Computed values

r2SCAN+rVV10 predicts that Ba2Pd2TeSeO12 (C2) (on the lattice of Ca2Pd2TeSeO12) has a conduction-band effective mass of 1.49 m_e. r2SCAN+SOC predicts that Ca2AsI (P3m1) has a conduction-band effective mass of 0.76 m_e. PBEsol gives CsCl-type burnt lime (P = 4 GPa) a conduction-band effective mass of 0.56 m_e. As measured, CaO (phase not stated) at ambient pressure has an electron mass of 0.5 m_e (700 K, Hall mobility). r2SCAN predicts that Mg5ZnSe5Te (P3) has a conduction-band effective mass of 0.21 m_e. rVV10 gives C14H24Pb2 (C2/m) a conduction-band effective mass of 1.00 m_e. PBEsol predicts that Al5CuSe6S2 (R3m) has a conduction-band effective mass of 0.18 m_e. LDA predicts that C3H6N8O6 (P-1) (at 2 GPa) has a conduction-band effective mass of 5.17 m_e. LDA predicts that C7H4F2Se (P21/m) (remark: doubtful) has a conduction-band effective mass of 1.50 m_e.